Simulation summary

## In2BP2As [Cm]
N12-SX results
calculated band gap: 0.83 eV

## SnGa2GeO7 [Cm]
MACE-MPA-0 (machine-learned potential) results
frequency of the lowest Γ-point optical mode (negative values denote imaginary frequencies): -75.91 1/cm

## 1T-titanium ditelluride
LDA results
electronic DOS in a window of about ±0.2 eV centered on the Fermi energy: 0.481 states/eV per atom
⟨vF⟩: 4.605 10⁵ m/s

## ZrSeS4 [P2/m]
r²SCAN+D3(BJ) results
me*: 0.23 m_e

## Fe3Sn2 [R-3m], at 1.5 GPa
SevenNet-l3i5 (machine-learned potential) results
volume per atom: 16.0 Å³/atom

## CrSbO4 (chromium antimonate) [Cmmm]
CHGNet 0.3.0 (machine-learned potential) results
remark: without LO-TO splitting
ω_max(Γ): 709 1/cm

## AlGeTaO6 [P42nm], +2% uniaxial strain along [001]
r²SCAN results
me*: 0.74 m_e

## TiPtGe [P4/nmm], +1.5% biaxial strain in the (001) plane
PBEsol results
volume per atom: 18.4 Å³/atom

## MgBi4O8 [P-1]
r²SCAN results
formation energy per atom: -1.42 eV per atom

## Ga2Ni2Sr [Fddd]
r²SCAN results
formation energy per atom: -0.42 eV per atom

## Sn3Ag2 [P63/mmc]
PET-OMAD-S (machine-learned potential) results
arithmetic mean of the Voigt and Reuss shear moduli: 13.42 GPa
E_VRH: 37.57 GPa
elastic stiffness constant C11: 76.93 GPa
elastic stiffness constant C12: 59.14 GPa
elastic stiffness constant C13: 47.61 GPa
elastic stiffness constant C33: 98.57 GPa

## Ni5Co6Nb [Cmmm]
HISS results
remark: doubtful: the cell isn't fully relaxed
volume per atom: 12.8 Å³/atom

## NpSbSe [P4/nmm]
HSE06 results
magnetic moment per atom: 1.31 μB/atom

## Y4Po3Te [Pm-3m]
mBEEF results
volume per atom: 30.9 Å³/atom

## CaSb2O4 [I4/mmm]
HSE06 results
calculated band gap: 2.16 eV

## MnAu2SiS3Te [Cm]
r²SCAN results
remark: doubtful: it includes the strain energy of another functional's geometry
formation energy per atom: -0.36 eV per atom